At the HISS level, Ga$_{2}$In$_{2}$As$_{3}$Sb (P3m1) shows an incompressibility of 65 GPa.
According to r2SCAN, MnRh$_{2}$Pb$_{4}$ (P4/mmm) (remark: not the ground state) has an incompressibility of 85 GPa.
According to PBEsol, MgCd$_{2}$HgS$_{4}$ (P3m1) has an incompressibility of 60 GPa.
According to PBEsol, Li$_{5}$MnPt$_{6}$ (Immm) (remark: not the ground state) has an incompressibility of 117 GPa.
According to r2SCAN, HfPdAuAl (F$\bar{4}$3m) has an incompressibility of 164 GPa.
At the SevenNet-0 (machine-learned potential) level, Mg$_{3}$Lu$_{4}$Al (P4/mmm) shows an incompressibility of 48 GPa.
At the MACE-MPA-0 (machine-learned potential) level, Fe$_{4}$PdAl$_{5}$ (P4/mmm) shows an incompressibility of 146 GPa.
At the PET-OMAD-S (machine-learned potential) level, CuGa$_{2}$Te$_{4}$ (P$\bar{4}$2m) shows an incompressibility of 37 GPa.
At the MACE-MPA-0 (machine-learned potential) level, LaLuP$_{2}$ (Imma) shows an incompressibility of 80 GPa.
According to PET-OMAD-S (machine-learned potential), NbRh4Al5 (P4/mmm) has an incompressibility of 178 GPa.
At the MACE-MPA-0 (machine-learned potential) level, Fe3Ir8 (C2/m) shows an incompressibility of 315 GPa.
At the rVV10 level, Al$_{4}$Te$_{2}$SeS (R3m) shows an incompressibility of 30 GPa.